Calculated properties

At the r²SCAN+rVV10 level, a neutral missing oxygen atom (v_O) in dicalcium aluminate (Ima2) (at the O-rich extreme) shows an E_f of 6.42 eV. According to r²SCAN, a neutral missing silicon atom (v_Si) in Gd3Si2O8Br (Ima2) (at the Si-rich extreme) has an E_f of 12.50 eV. At the r²SCAN level, a neutral N vacancy in Mo3Co3N (Fd-3m) (N-rich) shows an E_f of 2.28 eV. According to r²SCAN, a neutral missing oxygen atom (v_O) in strontium hafnate (Pnma) (at the O-rich extreme) has an E_f of 7.16 eV. At the r²SCAN+rVV10 level, a neutral missing silver atom (v_Ag) in AgPbSbTe3 (P3m1) (at the Ag-rich extreme) shows an E_f of 0.13 eV. According to r²SCAN, a neutral missing selenium atom (v_Se) in copper magnesium tin selenide (Pmn21) (at the Se-rich extreme) has an E_f of 2.02 eV. According to r²SCAN, a neutral missing oxygen atom (v_O) in double perovskite Sr2DyRuO6 (at the O-rich extreme) has an E_f of 4.25 eV. According to r²SCAN, a neutral missing oxygen atom (v_O) in bismuth oxytelluride (I4/mmm) (at the O-rich extreme) has an E_f of 3.38 eV. According to HSE, a neutral O vacancy in Li2SiO3 (Cmc21) (O-rich) has an E_f of 5.91 eV. At the HSE level, a neutral missing oxygen atom (v_O) in TiNb3O6 (R-3) (at the O-rich extreme) shows an E_f of 5.65 eV. According to HSE, a neutral missing oxygen atom (v_O) in M'-yttrium tantalate (at the O-rich extreme) has an E_f of 6.06 eV. According to r²SCAN, a neutral N vacancy in HfTi7N8 (Fm-3m) (N-rich) has an E_f of 2.91 eV. According to r²SCAN+U, a neutral Ni vacancy in inverse spinel NiFe2O4 (Imma) (Ni-rich) has an E_f of 4.44 eV. According to r²SCAN+U, a neutral O vacancy in Ni2V2O7 (P21/c) (O-rich) has an E_f of 3.40 eV. According to r²SCAN, a neutral O vacancy in LiRu2O6 (P42/mnm) (O-rich) has an E_f of 1.32 eV. According to r²SCAN+rVV10, a neutral missing sulfur atom (v_S) in CuHg2InS4 (Pmn21) (at the S-rich extreme) has an E_f of 1.63 eV.